Calculated properties

YAlO3 [R-3c] / DFT (PBEsol) / mh* (harmonic average over directions): 0.906 m_0
rhombohedral K2SrC2O6 [R-3m] / DFT (PBEsol) (remark: doubtful) / mh* (harmonic average over directions): 2.466 m_0
Hf3S4Se2 [P3m1] / GLLB-SC / mh* (harmonic average over directions): 0.361 m_0
trigonal CdZn2S3 [P3m1] / mBJ / mh* (harmonic average over directions): 0.796 m_0
MgZnO2 [Pmn21], +3% uniaxial strain along [010], other dimensions held / DFT (PBE) (remark: doubtful) / mh* (harmonic average over directions): 1.014 m_0
tetragonal SrZrO2Te [P4/mmm] / DFT (PBE) (remark: doubtful) / mh* (harmonic average over directions): 1.848 m_0
rhombohedral Hf3Si3N8 [R-3m] / DFT (PBE) / mh* (harmonic average over directions): 0.674 m_0
trigonal ordered Cd0.25Zn0.75S [P3m1] / PW91 / mh* (harmonic average over directions): 0.479 m_0